DFT results

Pd$_3$AgSn$_8$ in No. 221 by r²SCAN => K$_0$ 81 GPa
Ni$_2$ZnAl in No. 225 by PBE => K$_0$ 154 GPa
zincblende InP in No. 216 by r2SCAN+rVV10 => K$_0$ 71 GPa; vs measured: bulk modulus 72.5 GPa
LuCuS$_2$ in No. 156 by r²SCAN => K$_0$ 84 GPa
cubic antiperovskite Ca$_3$PN by r²SCAN => K$_0$ 69 GPa
CaIr$_4$Ga$_4$ in No. 123 by r²SCAN => K$_0$ 176 GPa
CsAgCu$_2$Te$_2$ in No. 2 by r2SCAN+rVV10 => K$_0$ 30 GPa
LaY$_2$Ir$_7$B$_2$ in No. 166 by r²SCAN => K$_0$ 219 GPa
V$_2$MnCoB$_4$ in No. 25 by r²SCAN => K$_0$ 250 GPa
Eu$_3$IBrF$_4$ in No. 107 by r2SCAN+rVV10 => K$_0$ 41 GPa
EuRuIrAs$_2$ in No. 119 by r²SCAN => K$_0$ 92 GPa
CaRu$_4$Ge$_4$Sb$_2$ in No. 121, spin-paired calculation by r²SCAN => K$_0$ 142 GPa